When a freestanding 0.78-nm-diameter nanowire oriented along the [001] direction of TiSi2 [Cmcm] (12 atoms per unit cell, composition Ti4Si8) is calculated with RPBE on rescaled r²SCAN geometries (remark: not checked against measurements), the energy per atom relative to the bulk crystal at 0 K is 0.833 eV per atom and the (E − E_bulk)/A at 0 K (A the nominal surface area) is 1.80 J m⁻². When an added P atom (bonded to 1 Si at 2.33 Å and 2 Ge at 2.35 Å; 0.5 Å into the Si0.75Ge0.25 from the Si0.75Ge0.25/SiO2 interface at the channel's lower face) at a Si dangling bond (backed by two Ge and one Si) with P in place of the Si (charge 0; 0.5 Å into the Si0.75Ge0.25 from the Si0.75Ge0.25/SiO2 interface at the channel's lower face) in a stack of HfO2/SiO2 on Si0.75Ge0.25(001) strained to Si is calculated with HSE06 ΔSCF (remark: atoms' shifts narrowly missed their lab check; one small model of the interface; the alloy is an ordered stand-in), the P 2p3/2 BE referenced to the Si0.75Ge0.25 VBM (calibrated to a single experimental peak) is 128.43 eV.